First-principles data

Formula  Symmetry  Case  Theory  Remark  Result
MgCu2SiS2Se2  #42  Ga_Si, 1 in 4  DFT (r2SCAN)  -  lattice constant a 7.757 Å; lattice constant b 7.857 Å; lattice constant c 10.70 Å; mean distance from the doped site to its 4 nearest neighbours 2.340 Å; change in volume per atom 1.022 %
K3YCl6  R-3  S substituting for Cl, 1 in 24  DD-PBE0  doubtful  computed widest gap near the Fermi level 4.569 eV
(100)-oriented tetragonal CsAgCl2 surface  -  9.9 Å film  DFT (LDA)  -  electron affinity 2.91 eV
(100)-oriented Zn2SiO4 surface  #121  4.7 Å film  DFT-PBEsol  -  ionization potential 7.65 eV